Simulation summary

When Cu2CdSiSe4 in Pmn21 is calculated with vdW-DF (remark: doubtful: it includes the strain energy of another functional's geometry), the formation energy from the elements is -0.30 eV/atom.
When PuGa in Pm-3m is calculated with LDA, the formation energy from the elements is -0.30 eV/atom.
When Cs₃Rb₂AuSbAs in R3m is calculated with r²SCAN, the formation energy from the elements is -0.58 eV/atom.
We ran rVV10 on C₆H₁₂P₂O₈ in P-1 and found that its formation energy from the elements is -0.67 eV/atom.
When Mn₅Ni₆Si in Immm is calculated with r²SCAN, the formation energy from the elements is -0.34 eV/atom.
We ran WC on Fe₃Te₄ in C2/m (remark: not the ground state; doubtful: it includes the strain energy of another functional's geometry) and found that its formation energy from the elements is -0.09 eV/atom.
We ran SCAN on ZrCrSe₄ in P2/m (remark: doubtful: it includes the strain energy of another functional's geometry) and found that its formation energy from the elements is -1.06 eV/atom.
When W₃VSi₈ in Cmmm is calculated with r²SCAN, the formation energy from the elements is -0.33 eV/atom.